RPBE//rev-vdW-DF2 gives Al(CH₃)₃ adsorbed on the Mo(321) surface with 1.8 preadsorbed acetylacetonate ligands per nm² (1.67 nm² cell, acac: acetylacetonate) (remark: the same calculation in rev-vdW-DF2 missed its lab check on clean surfaces; an adsorbed state may be short-lived; it may split as it lands; the layer has a lower arrangement that the search missed; the clean surface's cell may differ in width) an adsorption energy difference from the bare surface (positive if weaker) of 0.62 eV.